PBE0 gives Ga$_2$Al$_3$As$_5$ in #119 (at 6 GPa) a theoretical lowest direct band-gap energy E$_{dir}$ of 2.631 eV.